DFT results

r2SCAN on r2SCAN+rVV10 geometries gives a surface P atom (bonded to 3 In, and to W of the adsorbate; 0.3 Å below the adsorbate-free surface's top heavy atom) beside the adsorbed product of the step WF6 → WF5* + F* on bare InP (110) substrate (at a coverage of 0.68/nm²) (remark: the product may have lower forms; less sure, as electrons probably drifted into a level that the hole pulls down) a Bader charge of P (with the core hole, counting its charge) of -0.92 e.
r2SCAN predicts that the complex formed by a missing gallium atom and a missing phosphorus atom in GaP (charge 0, atom: P with 3 Ga at 2.31 to 2.33 Å, 2.1 Å from the defect) has a Bader charge of P (ground state) of -0.68 e and a change in the Bader charge of P (from the perfect crystal) of 0.12 e.